Simulation summary

Formula  Space group  Theory  Total magnetic moment per atom [μB per atom]
Pd2HfS6  P3m1  r2SCAN+rVV10  0.00
In2Se3  Pna21, No. 33  r2SCAN+rVV10  0.00
Ti3ZnN  Pm-3m, No. 221  PBEsol  0.00
CaMgAl4C4  P-3m1, No. 164  r2SCAN  0.00